Calculated properties

formula, case, functional, net spin on the atom (in its Voronoi cell) [electrons]
diamond cubic silicon, "Ga_Si–Fe_i center, charge 0, spin 3/2, about C3v symmetry, nucleus: Si with 4 Si at 2.34 to 2.39 Å and 1 Fe at 2.45 Å, 2.45 Å from the atom with the most spin, mean of 3 alike", r2SCAN on HSE06 geometries, 0.046
4H-silicon carbide, "point defect Zn_Si, 4H polytype, charge -1, spin 1/2, on the hexagonal site of Si, about Cs symmetry, nucleus: C with 4 Si at 1.88 to 1.89 Å, 2.94 Å from the atom with the most spin", r2SCAN on HSE06 geometries, 0.037
baddeleyite-type hafnia, "N_O–N_O center, charge +2, spin 1, on the O site with 3 Hf at a mean 2.08 Å and the O site with 3 Hf at a mean 2.08 Å, about C1 symmetry, nucleus: Hf with 6 O at 2.03 to 2.27 Å and 1 N at 2.33 Å, 3.11 Å from the atom with the most spin, mean of 2 alike", PBEsol on HSE06 geometries, 0.045
beta-silicon nitride, "C_Si–V_N center, charge -2, spin 1/2, on the N site with 3 Si at a mean 1.74 Å, about C1 symmetry, nucleus: Si with 4 N at 1.72 to 1.77 Å, 3.05 Å from the atom with the most spin", PBEsol on HSE06 geometries, 0.024